compound & space group & functional & mixing enthalpy with respect to Cc AgInSTe and Cc AgInSeTe [meV/atom] & largest normal-mode wavenumber at the simulation cell's Brillouin-zone center [1/cm] \\
\hline
triclinic ordered AgInSe$_{0.5}$S$_{0.5}$Te & P1, triclinic & LDA & 0.275 & 293.8 \\